First-principles data

Crystal & Symmetry & System & Method & Remark & Result \\
\hline
anatase TiO2 & - & complex of an Y atom occupying a Ti lattice site and an Y atom occupying a Ti lattice site, charge -1, spin 1/2, about C1 symmetry, nucleus: O with 3 Ti at 1.91 to 1.99 Å, 2.6 Å from the atom with the most spin & r²SCAN on HSE06 geometries & the sign means little, as η is near 1 & C_Q(¹⁷O) 1.07 MHz \\
monoclinic Ga2O3 & - & complex of a Ca atom occupying a Ga lattice site and a Ti atom occupying a Ga lattice site, charge +1, spin 1/2, on the Ga site with 6 O at a mean 2.00 Å and the Ga site with 6 O at a mean 2.00 Å, about C1 symmetry, nucleus: O with 2 Ga at 1.91 to 2.07 Å and 1 Ca at 2.30 Å, with the most spin & r²SCAN on HSE06 geometries & - & C_Q(¹⁷O) -11.3 MHz; spin density integrated over the atom's Voronoi cell 0.710 electrons \\
monoclinic ZrO2 & P21/c & Al on Zr's site next to interstitial F, charge -1, spin 1/2, about C1 symmetry, nucleus: O with 1 O at 2.07 Å and 3 Zr at 2.21 to 2.26 Å, part of the defect and with the most spin & r²SCAN on HSE06 geometries & this charge is never the stable one & C_Q(¹⁷O) -8.60 MHz; spin density integrated over the atom's Voronoi cell 0.592 electrons \\
MgO & Fm-3m & Al on Mg's site next to Ti on Mg's site, charge +1, spin 1, about C2v symmetry, nucleus: O with 5 Mg at 2.08 to 2.12 Å and 1 Ti at 2.14 Å, 2.14 Å from the atom with the most spin, mean of 2 alike & HSE06 & the sign means little, as η is near 1 & C_Q(¹⁷O) -0.53 MHz; EFG asymmetry parameter η 1 \\
HfZrO4 & Pc & Mn on Hf's site, polar orthorhombic phase, Hf and Zr in alternate (001) planes, charge -1, spin 2, about C1 symmetry, nucleus: O with 1 Hf at 2.04 Å and 2 Zr at 2.04 to 2.14 Å, 2.71 Å from the atom with the most spin & r²SCAN on HSE06 geometries & - & C_Q(¹⁷O) 0.91 MHz; spin density integrated over the atom's Voronoi cell 0.016 electrons \\
monoclinic HfO2 & P21/c & Lu on Hf's site, charge +1, spin 1, about C1 symmetry, nucleus: O with 3 Hf at 2.05 to 2.17 Å, 3.86 Å from the atom with the most spin & r²SCAN on HSE06 geometries & a lower, rearranged state exists & C_Q(¹⁷O) -2.51 MHz; spin density integrated over the atom's Voronoi cell 0.157 electrons \\
hafnon (HfSiO4) & - & complex of a La atom occupying a Hf lattice site and a missing O atom, charge -2, spin 1/2, about Cs symmetry, nucleus: O with 1 Si at 1.72 Å and 2 Hf at 2.07 to 2.19 Å, 4.34 Å from the atom with the most spin, mean of 2 alike & r²SCAN on HSE06 geometries & - & C_Q(¹⁷O) 2.28 MHz; spin density integrated over the atom's Voronoi cell 0.019 electrons \\
C-type Y2O3 & - & complex of an Al atom occupying an Y lattice site and a native O interstitial, charge +1, spin 1/2, on the Y site with 6 O at a mean 2.28 Å, about C1 symmetry, nucleus: O with 3 Y at 2.25 to 2.34 Å and 1 O at 2.52 Å, with the most spin & r²SCAN on HSE06 geometries & this charge is never the stable one & C_Q(¹⁷O) -11.6 MHz; spin density integrated over the atom's Voronoi cell 0.676 electrons \\
α-Al2O3 & - & Hg atom occupying an Al lattice site, charge +1, spin 1, about C3 symmetry, nucleus: O with 3 Al at 1.87 to 2.03 Å and 1 Hg at 2.17 Å, 2.17 Å from the atom with the most spin, mean of 3 alike & r²SCAN on HSE06 geometries & - & C_Q(¹⁷O) -4.39 MHz; spin density integrated over the atom's Voronoi cell 0.242 electrons \\
bixbyite In2O3 & Ia-3 & N on O's site next to Zn on In's site, charge +2, spin 1, on the In site with 6 O at a mean 2.19 Å, about C1 symmetry, nucleus: O with 4 In at 2.15 to 2.24 Å, 2.98 Å from the atom with the most spin & r²SCAN on HSE06 geometries & - & C_Q(¹⁷O) -1.20 MHz; spin density integrated over the atom's Voronoi cell 0.027 electrons \\
alpha-quartz GeO2 & P3_121 & S atom occupying an O lattice site, charge +1, spin 1/2, about C1 symmetry, nucleus: O with 2 Ge at 1.75 to 1.76 Å, 2.94 Å from the atom with the most spin & r²SCAN on HSE06 geometries & a lower, rearranged state exists & C_Q(¹⁷O) -6.90 MHz; spin density integrated over the atom's Voronoi cell 0.049 electrons \\
wurtzite ZnO & P63mc & Ag on Zn's site next to a vacancy of O, charge 0, spin 1/2, about Cs symmetry, nucleus: O with 4 Zn at 1.94 to 1.99 Å, 3.5 Å from the atom with the most spin, mean of 2 alike & r²SCAN on HSE06 geometries & this charge is never the stable one & C_Q(¹⁷O) -0.79 MHz; spin density integrated over the atom's Voronoi cell 0.029 electrons \\
zircon (ZrSiO4) & - & complex of a La atom occupying a Zr lattice site and a missing O atom, charge -2, spin 1/2, about Cs symmetry, nucleus: O with 1 Si at 1.72 Å and 2 Zr at 2.08 to 2.21 Å, 4.37 Å from the atom with the most spin, mean of 2 alike & HSE06 & the sign means little, as η is near 1 & C_Q(¹⁷O) 2.34 MHz; EFG asymmetry parameter η 0.90 \\